Calculated properties

## Ca₂Ge₂ICl₅ in P-3m1
hybrid DFT (HSE06) results
calculated electronic band gap: 0.00 eV

## Mg₅N₂TeBr₂ in I4/mmm
r²SCAN+rVV10 results
G-modulus: 28 GPa
E: 67 GPa

## RbIn2Cl2F5 in I4/mmm
hybrid DFT (HSE06) results
calculated electronic band gap: 3.21 eV

## CsNaVSe₃ in Cmcm
r²SCAN+rVV10 results
average volume per atom: 29.0 A^3/atom

## LiTiIrSn in F-43m
DFT (r2SCAN) results
average volume per atom: 15.4 A^3/atom

## Mn₂VAl in Fm-3m
DFT (r2SCAN) results
formation energy: -0.36 eV per atom

## TlAcTe₂ in Fm-3m
optB88-vdW results
average volume per atom: 33.6 A^3/atom

## Na2HPO4 in P21
hybrid DFT (HSE06) results
calculated electronic band gap: 6.76 eV

## CaAs in P-62m
hybrid DFT (HSE06) results
calculated electronic band gap: 0.39 eV

## Cr3VS6 in R3
DFT (r2SCAN) results
formation energy: -1.07 eV per atom

## La₂Ni₂O₅ in P4₂/m
DFT (PBE) results
formation energy: -2.26 eV per atom

## TlMnCl3 in Pnma
r²SCAN+U+rVV10 results
density ρ: 4.92 g cm⁻³
energy relative to the most stable decomposition products: 9 meV per atom
experimental value: TlMnCl3 (phase not stated): density = 4.76 g/cm³ (immersion in toluene)

## perovskite KNiF₃
DFT (r2SCAN) results
G-modulus: 46 GPa
E: 116 GPa
experimental value: shear modulus = 45.6 GPa (perovskite, 298 K, Hill average of measured single-crystal constants, ultrasonic pulse)

## WNi₂Ir in I4/mmm
DFT (r2SCAN) results
average volume per atom: 12.7 A^3/atom

## AgAsCl in P-3m1
r²SCAN+rVV10 results
average volume per atom: 23.7 A^3/atom

## La4ThP3S2 in I4/mmm
DFT (PBEsol) results
formation energy: -1.86 eV per atom

## Mg₆O₆S in P2
r²SCAN+rVV10 results
net magnetic moment μ: 0.00 μ_B/atom

## Rb₃K₅Be₈O₁₂ in R3
r²SCAN+rVV10 results
G-modulus: 17 GPa
E: 47 GPa

## Ti₃B₂ in P4/mbm
DFT (r2SCAN) results
maximum magnetic moment on an individual atom: 0.87 μB
magnetization: 0.00 T
modulus of the electron spin polarization P(EF): 0.0 %
min(E_non-FM) − EFM: -9 meV per magnetic atom

## KTlAl₂O₄ in R-3m
DFT (r2SCAN) results
net magnetic moment μ: 0.00 μ_B/atom

## Ac₂NiMnO₆ in Fm-3m
PBE+U results
net magnetic moment μ: 0.50 μ_B/atom

## Rh₂In₁₁ in Pm
DFT (r2SCAN) results
formation energy: -0.19 eV per atom

## Li6CoAl3 in P4/mmm
DFT (PBE) results
net magnetic moment μ: 0.00 μ_B/atom

## MoCrC in Pna2₁
DFT (r2SCAN) results
density ρ: 7.77 g cm⁻³
electronic DOS g(EF): 0.59 per eV per atom